First-principles data

LAK ΔSCF on r²SCAN geometries gives a Ta atom (bonded to 2 O at 2.01 to 2.02 Å and 4 N at 2.11 to 2.38 Å; bonded to the added O; in the electrode's outer plane) at interstitial O (1.9 Å into the amorphous HfO2 from the electrode's outer plane) in a stack of TaN(001)/a-HfO₂/TaN(001) stack with 4.8 extra O atoms per nm² (remark: atoms' shifts narrowly missed their lab check; one small model of the interface; the stack has a lower, rebuilt form; includes a wider rearrangement of the stack) a Ta 4f XPS binding energy difference (solid vs. Fermi level minus gas-phase TaF₅ vs. vacuum level) of -11.40 eV and a Ta 4f CLS vs. the average BE in the defect-free electrode interior of 0.38 eV.